compound	symmetry	case	functional	remark	result
cleavage of an isolated Li(OH)⁺ ion into OH⁺ and a neutral lithium atom	-	-	ωB97M-V//ωB97X-D3(BJ)	not checked against measurements	reaction energy for dissociation at 0 K 8.61 eV
amorphous In-Ga-O with In:Ga = 1:2	-	O atom (neighbours Ga at 1.90 Å (which has 5 O), In at 2.04 Å (6 O), In at 2.07 Å (5 O); 3.62 Å from the defect) at an O vacancy (charge 0; the missing O was bonded to 1 In and 2 Ga; nearest metals Ga at 1.4 Å, Ga at 2.0 Å, In at 2.1 Å, Ga at 3.4 Å and Ga at 3.4 Å)	r²SCAN	not checked against measurements; a learned potential made the glass; with the core hole its sign may differ	O 1s binding energy shift without final-state effects, relative to the O average in the defect-free film -0.45 eV; initial-state contribution to the O 1s binding energy shift, referenced to the same atom with no defect present -0.81 eV
pristine GaAs (110) facet	-	C atom (bonded to H and 2 C; one of 3 alike) of intact adsorbed pyridine, areal coverage of 0.74 per square nanometer	r²SCAN ΔSCF on r²SCAN+rVV10 geometries	not checked against measurements; less sure, as electrons probably drifted into a level that the hole pulls down	core-level C 1s binding-energy shift (relative to C bonded to H and 2 C in gaseous pyridine, 1.39 and 1.39 Å from its heavy neighbours) -0.33 eV; final-state (screening) part of the C 1s shift (relative to C bonded to H and 2 C in gaseous pyridine, 1.39 and 1.39 Å from its heavy neighbours) -1.81 eV
hexagonal yttrium disilicide	-	after r2SCAN structural relaxation	HSE	the lattice has imaginary phonons at 295 K in one or more functionals	product of bulk resistivity and electron mean free path for current along a, with constant mean free path 6.71 ×10⁻¹⁶ Ω m²; c-axis ρ₀λ figure of merit in the constant-mean-free-path approximation 12.9 ×10⁻¹⁶ Ω m²; ρλ product (constant mean free path, from the direction-averaged conductivity) 7.99 ×10⁻¹⁶ Ω m²
amorphous SiO₂ surface bearing 4.1 OH groups per nm²	-	reaction O-H* + O-MoCl4* → (O)2MoCl3* + HCl (later ligand exchange; following O-H* + MoCl5 → O-MoCl4* + HCl; the grafted Mo is bonded to one O and one OH of the surface), in-plane supercell area 1.45 nm²	transition-state theory on RPBE//r²SCAN+rVV10	r2SCAN+rVV10 missed its lab check on barriers; a higher saddle may lie on the way; one patch of a glass that a learned potential made; the products lie above the transition state	log10(k/s⁻¹) at 100 °C 4.1; log10(k/s⁻¹) at 200 °C 5.8; log10(k/s⁻¹) at 300 °C 6.9; log10(k/s⁻¹) at 400 °C 7.7
[Al(N(CH₃)₂)2Cl] adsorbed on the RhAl(110) slab with both Al and Rh in its terminating layer	-	-	rev-vdW-DF2	this method missed its lab check	E_ad (negative = bound) -2.75 eV; E_form (ref. Al(s), CH₄(g), NH₃(g), HCl(g), H₂(g)) -0.57 eV
(426̄3) twin grain boundary in WC-structure MoP	-	-	RPBE	not checked against measurements	work of separation, W_sep 2.39 J/m2
an isolated pair of neutral W atoms	-	lowest electronic state found, the interaction energy over the bare nuclei's repulsion	scalar-relativistic r²SCAN	not checked against measurements; lacks spin-orbit coupling, which matters here	screening function χ at an internuclear separation of 1.8 Å -3.82e-05; screening function χ at an internuclear separation of 2 Å -8.9e-05
hydroxylated anatase TiO₂(001) surface (4.7 terminal OH/nm²)	-	surface O atom (bonded to 2 Ti, and to Hf of the adsorbate; 0.9 Å below the adsorbate-free surface's top heavy atom) beside reacted Hf(NMe2)4 (turned into C8H25HfN4 (with H from the slab, on O and Ti)), areal coverage of 0.78 per square nanometer	PBEsol ΔSCF on r²SCAN+rVV10 geometries	its lab check passed, but had no case like this; the real surface's full reconstruction is left out; other products may be lower	oxygen 1s ionisation energy referred to the adsorbate-free surface's vacuum level after calibration against a single measured line 536.28 eV; binding energy offset of the oxygen 1s photoemission peak from the substrate's own peak 0.60 eV
gas-phase dissociation WO(OMe) → WO + OCH3	-	-	r²SCAN-D4//ωB97X-D3(BJ)	not checked against measurements; a ground state's spin is unsure	BDE at 0 K 4.72 eV
Hf₄CuSi₄ (hafnium copper silicide)	C2/m, monoclinic	r2SCAN-relaxed structure, b < c < a	r²SCAN+SOC	-	mean Fermi velocity v_F 4.66 ×10⁵ m/s
Hf₀.₅Zr₀.₅O₂:Ce (Pca2₁, Ce on 6.25% of cation sites)	-	(111) film with ε_xx = ε_yy = +3% in the film plane, one quasirandom Hf₁₅Zr₁₅Ce₂O₆₄ supercell, monodomain, index 1 for the long axis, index 3 for the polarization direction relative to fluorite	r²SCAN+rVV10	not checked against measurements	stiffness coefficient C44 76 GPa; stiffness coefficient C55 44 GPa; stiffness coefficient C66 90 GPa
zinc-blende Ge₀.₅Si₀.₅	-	Bi incorporated on the Ge sublattice, ordered structure, +1 charge state, defect concentration 1×10²⁰ cm⁻³, electron-phonon scattering neglected	PBEsol (partly with r²SCAN force constants) + T-matrix and Boltzmann transport	the same calculation in r2SCAN missed its lab check on dopants that give free carriers; the real, disordered material conducts heat much less well	avg. phonon-defect scattering rate (ΔM only, f = 0.5 THz) 0.046 ns⁻¹; avg. phonon-defect scattering rate (ΔM only, f = 1 THz) 1.1 ns⁻¹; avg. phonon-defect scattering rate (ΔM only, f = 1.5 THz) 15 ns⁻¹; avg. phonon-defect scattering rate (ΔM only, f = 2 THz) 170 ns⁻¹; avg. phonon-defect scattering rate (ΔM only, f = 3 THz) 33 ns⁻¹; avg. phonon-defect scattering rate (ΔM only, f = 4 THz) 35 ns⁻¹
wurtzite aluminium nitride	-	Mn incorporated on the Al sublattice, energetically preferred configuration in each charge state	HSE	not checked against measurements	formation enthalpy change ΔH_f of the defect (q = -1, E_F = E_VBM) at -1.5% hydrostatic volumetric strain 124 meV; formation enthalpy change ΔH_f of the defect (q = -1, E_F = E_VBM) at +1.5% hydrostatic volumetric strain -124 meV; strain-induced shift in formation energy under -2% in-plane biaxial strain on (001), q = -1, E_F = E_VBM 407 meV; strain-induced shift in formation energy under +2% in-plane biaxial strain on (001), q = -1, E_F = E_VBM -449 meV; E_form(ε = -1%) − E_form(ε = 0), uniaxial σ ∥ [100], q = -1, E_F = E_V, lowest-energy orientation 78 meV; E_form(ε = +1%) − E_form(ε = 0), uniaxial σ ∥ [100], q = -1, E_F = E_V, lowest-energy orientation -82 meV
cyclo[C(CH₂CH₃)CH₂CH₂CH₂CH](ads) on Co(0001)	-	-	detailed balance with unit sticking on optB88-vdW//rev-vdW-DF2	the same calculation in rev-vdW-DF2 missed its lab check on binding energies	log10(k_d/s⁻¹) for desorption at 200 °C 6.7; log10(k_d/s⁻¹) for desorption at 300 °C 8.7; log10(k_d/s⁻¹) for desorption at 400 °C 10.1
BF₃ adsorbed on clean Si(100)-(2×2), primitive cell, buckled dimers	-	associative (non-dissociative) adsorption at 0.85 nm⁻²	r²SCAN+rVV10	this method missed its lab check; at best metastable, as a reacted form is lower in r2SCAN+rVV10	energy of adsorption, negative when adsorption is favorable -0.34 eV